Simulation summary

1. F-terminated Si(100)-(2×1) (one F per dimer atom), one impact of a neutral 25 eV Ar atom, incident along the normal, aimed at a point 0.1 Å from the highest atom, which is F, on a line that passes 0.11 Å from F 1.5 Å above the top and 0.60 Å from Si at the top, slab at 0 K: PBEsol on r²SCAN geometries (remark: not checked against measurements; one trajectory, not a mean) reaction energy for initial slab + free projectile → relaxed slab + outgoing species at rest 2.77 eV
2. perovskite cell of 4 SrTiO3 units with co-substitution of 1 Ti by Nb and 1 O by N, lowest-energy configuration found, zero stress, space group P4, pseudocubic axes with a ≤ b ≤ c: LDA (remark: the same calculation in PBEsol on the r2SCAN+rVV10 structure missed its lab check) ε∞,aa 6.32, ion-clamped dielectric constant along b 6.32, ε∞ along c 6.74